Computed values

Task: estimate the GGA-PBE result for Y₂Lu₂S₃O₃ (C2, No. 5) (remark: doubtful: the cell and its end members may not have kept one structure).
Answer: energy of mixing from YLuO3 and YLuS3 in the R32 structure 110.0 meV/atom